Formula, Functional, Re-Cl distance (reacting bond in the first reactant) [Å], Re-Cl Mayer bond order (reacting bond in the first reactant), Hirshfeld charge on the Re in the first reactant [e], B-H distance (reacting bond in the second reactant) [Å], B-H Mayer bond order (reacting bond in the second reactant), Hirshfeld charge on the B in the second reactant [e]
vapor-phase ligand metathesis of ReCl5 with BH3 giving ReHCl4 and BH2Cl, ωB97X-D3(BJ), 2.29, 1.04, 0.46, 1.20, 0.98, 0.18